DFT results

compound & space group & system & theory & remark & result \\
\hline
Li2PdAl & F-43m & r2SCAN structure & PBEsol + Boltzmann transport with a constant relaxation time & the same calculation in r2SCAN missed its lab check on Hall coefficients for a constant mean free path; the mean Hall coefficient's sign depends on the scattering that is assumed & ordinary R$_H$ (295 K, B → 0) 0.489 ×10⁻¹⁰ m³/C \\
the reaction Mo(NH2)I3* + H* → Mo(NH2)I2* + HI* on Mo/N-terminated β-Mo2N(001) & - & - & rev-vdW-DF2 & this method puts whole depositions too far uphill; the program warned about an electronic state; close to its periodic image, so may depend on the cell's size & energy of reaction with all species adsorbed separately 1.89 eV \\
Si$_{0.5}$Ge$_{0.5}$(100)-(2×1), with one H on each dimer atom & - & etch step (*Ge)SiF3 + HF(g) → *GeH + SiF4(g) (HF breaking the last Si-Ge back bond; once the site has reacted with 2 HF), at a site where one Si atom starts bonded to F at 1.58, F at 1.59, F at 1.59, Ge at 2.37 Å, 1.22 nm² cell & transition-state theory on ωB97M-V//r2SCAN+rVV10 & r2SCAN+rVV10 missed its lab check on barriers; one random arrangement of the alloy & log10 of the reaction rate per free site (s⁻¹) from the gas at 1 Torr and 25 °C -19.5; log10 of the reaction rate per free site (s⁻¹) from the gas at 1 Torr and 250 °C -10.1; log10 of the reaction rate per free site (s⁻¹) from the gas at 1 Torr and 600 °C -4.9; log10(k/s⁻¹) from the adsorbed state at 25 °C -13.9; log10(k/s⁻¹) from the adsorbed state at 250 °C -2.9 \\
SnO$_2$ (P42/mnm) doped on the Sn site at an atomic ratio Nb/(Nb+Sn) of 6.25% (1.7×10²¹ cm⁻³) & - & periodic array of neutral dopants, at the undoped r2SCAN lattice, no spin-orbit coupling & r2SCAN & not checked against measurements; one dopant per cell can't show mixed charge states; dopant states pin the Fermi level, so the carrier count is an estimate & free-electron density normalized to the dopant density (n/N$_{dop}$) 0.19 \\
the aqueous cleavage of the Si-N bond of Si(NH2)2F-NHSiH3 (a cluster model of silicon nitride) by OH⁻ & - & 3 further explicit waters, etchant at 1 mol/L, associative path & ωB97M-V/C-PCM//B3LYP-D4 & this method missed its lab check & Gibbs energy change ΔG for forming the prereaction complex from the separated reactants at 25 °C 32.3 kJ/mol; ΔG‡(TS1) vs. separated reactants (Si–O formation, 25 °C) 50.8 kJ/mol; ΔG(INT1, adduct) at 25 °C relative to separated reactants -7.4 kJ/mol; relative free energy of the second transition structure (H transfer) at 25 °C, with the sum of the isolated reactants set to zero 33.8 kJ/mol; Gibbs free energy of the second intermediate (adduct) relative to the separated reactants at 25 °C 27.2 kJ/mol; free energy of the third transition state (Si-N bond breaking with hydrogen transfer) with respect to the isolated reactants at 25 °C 27.0 kJ/mol \\
methyl-terminated amorphous SiO$_2$ with residual OH (2.8 Si-CH$_3$ and 1.4 OH per nm²), a model of SiOCH & - & H2 adsorbed on a full inhibitor layer of (diethylamino)trimethylsilane (bound by SiMe3(NEt2) + H* → SiC3H9* + C4H11N; 0.7 per nm²), 1.45 nm² cell & r2SCAN+rVV10 & this method missed its lab check on layers' densities and losses; one patch of a glass that a learned potential made; the slab may have a lower form & energy change on adsorption of the intact molecule (negative if bound) -0.07 eV \\
V_O–H complex near the a-Al$_2$O$_3$/a-InGa$_3$Zn$_2$O$_8$ interface & - & 1.2 Å into the amorphous Al2O3 from interface 1 & HISS & one site in one model; the passivant doesn't stay bonded at the defect; includes a wider rearrangement of the stack; its depth differs with its charge; the same calculation in HSE06 missed its lab check & thermodynamic charge-state transition energy (+3/+1) measured from the valence band top of amorphous InGa$_3$Zn$_2$O$_8$ 3.41 eV \\
pristine p(2×2)-reconstructed Si(100) with buckled dimers & - & surface Si atom (bonded to 3 Si, and to C of the adsorbate; 0.3 Å below the adsorbate-free surface's top heavy atom) beside reacted AlMe2(OiPr) (split into C4H10AlO (on Si) and CH3 (on Si)), coverage 0.85 per nm² & PBEsol ΔSCF on r2SCAN+rVV10 geometries & its lab check passed, but had no case like this; other products may be lower & BE(Si 2p3/2) relative to E$_{vac}$ of the surface prior to adsorption (single-line experimental calibration) 104.52 eV; Si 2p3/2 CLS relative to the substrate component 0.18 eV \\
gas-phase dissociation ZnEt2(PMe3)⁺ → ZnEt(PMe3) + C2H5⁺ & - & - & ωB97M-V//ωB97X-D3(BJ) & not checked against measurements & ΔE of dissociation at 0 K 4.11 eV \\
MoC (molybdenum monocarbide) & P$\bar{6}$m2, No. 187 & interstitial H diffusion, no tunneling, in the fastest direction, along [001] & r2SCAN+rVV10 + harmonic transition-state theory on rescaled r2SCAN geometries and vibrations & not checked against measurements; the barrier along one axis is at rougher settings; one hop wasn't confirmed by a DFT saddle, so a barrier may be higher & log₁₀[D(100 °C)/(m² s⁻¹)] -11.5; log₁₀[D(400 °C)/(m² s⁻¹)] -9.0; log₁₀[D(800 °C)/(m² s⁻¹)] -7.7; apparent activation energy of the diffusion coefficient at 400 °C 0.44 eV; base-10 logarithm of the Arrhenius prefactor for diffusion in m²/s at 400 °C -5.7 \\
low-density non-crystalline InGaZnO$_4$ (mass density 5.53 g/cm³) & - & O atom (bonded to 2 Ga and 1 Zn; 2.95 Å from the defect) at an O vacancy holding one H (charge -1; as H on metal; the missing O was bonded to 1 In and 2 Ga; nearest metals Ga at 1.6 Å, In at 2.3 Å, Ga at 2.6 Å, Zn at 3.5 Å and Ga at 3.5 Å) & r2SCAN & such values missed their lab check; a learned potential made the glass; metals trap two of the electrons, and in HSE06 such forms are almost never as stable as charge +1; includes a lasting rearrangement of the glass & C_Q (e²qQ/h) of ¹⁷O 5.15 MHz; asymmetry parameter of the nuclear quadrupole interaction 0.81 \\
Ruddlesden-Popper-type Ca$_2$HfO$_4$ & - & (001) film at +2% biaxial strain, space group Pbca, the ideal Ruddlesden-Popper cell's axes a ≤ b, single domain at 0 K and fixed strain & PBEsol & not checked against measurements & large-signal out-of-plane permittivity over ±1 MV/cm 13.6; induced OOP polarization at a bias field of 1 MV/cm 1.12 μC/cm²; out-of-plane W$_{st}$ at 1 MV/cm 0.56 J/cm³ \\
single gas-phase pair of neutral Al and Au atoms & - & lowest electronic state found, classical scattering by the repulsive part of the potential, by centre-of-mass energy & scalar-relativistic MP2 & not checked against measurements & σ$_{MT}$(E = 100 eV) 4.00 Å²; σ$_{MT}$(E = 300 eV) 2.48 Å² \\
bare ruthenium(0001) & - & reaction HfCp(OMe)3 → C8H13HfO3* + H* (by C-H scission; HfCp(OMe)3 = (cyclopentadienyl)trimethoxohafnium) at a full inhibitor layer of acetylacetone (enol) (bound by Hacac → C5H7O2* + ½ H2; 2.5 per nm²), 1.57 nm² cell & r2SCAN+rVV10 & the inhibitors move aside, over an unknown barrier & reacting C-H distance at the transition state 1.50 Å; reacting H-Ru distance at the transition state 1.66 Å; reacting C-Ru distance at the transition state 2.13 Å \\
interface between bcc molybdenum (110) and fcc iridium (111) & - & listed from the bottom up, matched at 11:12 surface cells, strained by up to 1.8%, each crystal's close-packed rows turned from the last one's by 13° & PBEsol & the same calculation in r2SCAN missed its lab check; an idealized interface & W$_{adh}$, Ir on Mo 5.40 J/m^2 \\
bare tungsten(110) & - & reaction HfCp(NMe2)3 → Hf(C5H5)(NMe2)2* + NMe2* (HfCp(NMe2)3 = (cyclopentadienyl)tris(dimethylamido)hafnium) at a full inhibitor layer of trimethoxy(propyl)silane (bound by Si(nPr)(OMe)3 → SiC5H13O2* + CH2O* + ½ H2; 2.0 per nm²), 1.48 nm² cell, gas at 10 Pa & transition-state theory on optB88-vdW//r2SCAN+rVV10 & not checked against measurements; from a constrained structure, not a true saddle; the final products' energy is unknown; the inhibitors move aside, over an unknown barrier; with estimated vibrations & lg(r$_{net}$ / s⁻¹) per site, competing pathways excluded, T = 150 °C -43.2; lg(r$_{net}$ / s⁻¹) per site, competing pathways excluded, T = 250 °C -36.3; lg(r$_{net}$ / s⁻¹) per site, competing pathways excluded, T = 350 °C -31.6 \\
an isolated pair of neutral He and Tc atoms & - & lowest electronic state found, relative to the separate atoms & scalar-relativistic r2SCAN & not checked against measurements; r2SCAN's free Tc atom has a configuration that isn't the lowest in CCSD(T) & interaction potential at an internuclear distance of 1.2 Å 6.810 eV; interaction potential at an internuclear distance of 1.3 Å 4.455 eV; interaction potential at an internuclear distance of 1.4 Å 3.078 eV; interaction potential at an internuclear distance of 1.5 Å 2.310 eV; interaction potential at an internuclear distance of 1.6 Å 1.743 eV; interaction potential at an internuclear distance of 1.8 Å 0.943 eV \\
F atom elimination from LaFCl$_2$ upon gas-phase electron capture to leave the LaCl$_2$⁻ anion & - & - & ωB97M-V//ωB97X-D3(BJ) & not checked against measurements & minimum energy thermochemically required for the reaction at 0 K 5.60 eV \\
(21$\bar{3}$2) twin boundary in WC-type MoP & - & - & RPBE & not checked against measurements & work of separation (W$_{sep}$) 2.13 J/m^2 \\
BN (boron nitride) & F$\bar{4}$3m, No. 216 & N vacancy, charge 0, spin 1/2, about D2d symmetry, nucleus: N with 4 B at 1.56 Å, 3.89 Å from the atom with the most spin, mean of 8 alike & PBEsol on HSE06 geometries & - & isotropic part of the nitrogen-14 hyperfine tensor 0.94 MHz; ¹⁴N anisotropic hyperfine constant b (A∥ = a + 2b) 0.17 MHz; C$_Q$(¹⁴N) -0.02 MHz; site spin magnetisation (Voronoi-cell integration) 0.003 electrons \\
uncovered (111) face of CoSi$_2$ with a terminal silicon–cobalt–silicon trilayer & - & O atom (bonded to 2 Si of the surface; one of 2 alike) of reacted O2 (split into 2 × O (on Si)), coverage 0.91 per nm² & r2SCAN ΔSCF on r2SCAN+rVV10 geometries & its lab check passed, but had no case like this; other products may be lower & O 1s XPS peak position on a Fermi-referenced binding-energy scale calibrated with one measured line 530.17 eV \\
non-polar orthorhombic (Pbcn) HfO2 with Sc on 6.25% of the cation sites and Ta on 6.25% of the cation sites & - & stress-free, one quasi-random Hf28Sc2Ta2O64 cell & HSE06 on r2SCAN+rVV10 geometries & not checked against measurements & ΔE vs. Pca2_1 -16.4 meV per formula unit \\
4H-silicon carbide & - & C vacancy, on the quasi-cubic site of C, net spin 1 μB at charge +1 and 0 μB at charge 0, in a metastable form at charge 0 & HSE06 & such values missed their lab check & emission linewidth at 0 K for electron capture by the +1 charge state 0.40 eV; 0 K emission peak width (FWHM) for capture of a VBM hole by the 0 charge state 0.44 eV \\
bcc Mo(110) / L12 Zr3Al(111) junction & - & listed from the bottom up, matched at 18:4 surface cells, strained by up to 2.3%, close-packed rows parallel & r2SCAN & an idealized interface & interface interlayer spacing, Mo below, Zr$_3$Al above 2.39 Å; minimum Mo–Al distance across the lower Mo/upper Zr$_3$Al interface 2.74 Å; minimum Mo–Zr distance across the lower Mo/upper Zr$_3$Al interface 2.79 Å \\
a-HfO$_2$ (6.7 OH/nm²) & - & bis(2,4-dimethylpentadienyl)ruthenium adsorbed, 1.19 nm² cell & r2SCAN+rVV10 & not checked against measurements; one patch of a glass that a learned potential made & energy change on adsorption of the intact molecule (negative if bound) -1.49 eV \\
gas-phase reaction AsF$_2$Cl⁻ → AsF$_2$ + Cl⁻ & - & - & ωB97M-V//ωB97X-D3(BJ) & not checked against measurements & ΔE of dissociation at 0 K 1.13 eV \\
gaseous TiCl(OMe)2 & - & name: chlorodimethoxotitanium & ωB97M-V//ωB97X-D3(BJ) & a ground state's spin is unsure & proportion of Ti 3d character in the extra electron's orbital in the optimised anion structure 86 %; proportion of Cl 3p character in the extra electron's orbital in the optimised anion structure 6 %; fraction of the relaxed anion's excess-electron orbital outside the occupied free-atom shells 6 %; RMS radius of the excess-electron orbital in the relaxed anion 1.2 Å \\
hydrogenated amorphous silicon carbide (SiC:H) with 42% H (modelled as Si40C44H60) & - & reaction Si-Si + HCl → Si-Cl + H-Si of one molecule with one Si-Si bond, at one 2.4 Å bond picked as typical, with the attacked Si bonded to 1 H, 1 C and 2 Si, and the leaving Si to 3 C and 1 Si at angles of 89°, 111° and 119° to the bond & r2SCAN+rVV10 & this method missed its lab check on reaction energies; the glass is a bond-switching model & Gibbs free energy of reaction at 25 °C with each gas at 1 bar 1.11 eV; Gibbs free energy of reaction at 400 °C with each gas at 1 bar 1.73 eV; Gibbs free energy of reaction at 900 °C with each gas at 1 bar 2.53 eV \\
loss of H⁺ from the neutral complex [SnF$_3$(OH)(H$_2$O)$_2$] to give [SnF$_3$(OH)$_2$(H$_2$O)]⁻ in water & - & - & r2SCAN-D4/SMD//B3LYP-D4 with no outer waters and a literature proton hydration energy & the same calculation in ωB97M-V/SMD missed its lab check; the method's mean absolute error on like measurements is 4.0 log units & negative base-10 logarithm of the acid dissociation constant at 25 °C 0.5 \\
Si-doped tetragonal HfO$_2$ (P42/nmc) with 9.38% of the cation sites substituted & - & stress-free, one quasi-random Hf29Si3O64 cell & HSE06 on r2SCAN+rVV10 geometries & not checked against measurements; the tetragonal cell is distorted, and is tetragonal only on average & theoretical E$_g$ (counting any defect levels) 6.2 eV \\
monoclinic P21/c Hf$_{0.5}$Zr$_{0.5}$O$_2$ co-doped with Lu (12.5%) and Nb (12.5%) on the cation sublattice & - & stress-free, one quasi-random Hf12Zr12Lu4Nb4O64 cell & r2SCAN+rVV10 & not checked against measurements & ε$_∞$ (mean) 4.89 \\
a shorted capacitor of wurtzite Al0.67Sc0.33N (0001) between SrO-ended SrNbO3(001) electrodes & - & 8 cation planes thick, ordered alloy with zigzag chains of the rarer cation, cubic perovskite SrNbO3 strained to fit the film, abrupt single-domain model & spin-polarized r2SCAN+rVV10 on geometries relaxed without spin & the same calculation in r2SCAN+rVV10 missed its lab check; an electrode reconstructed; carriers spilled into the film in r2SCAN+rVV10, so barriers and fields reflect a pinned band edge, not the interface; includes any change in the interface's bonding & Δφ$_{Bn}$ on switching P from pointing toward the electrode to pointing away from it 2.38 eV \\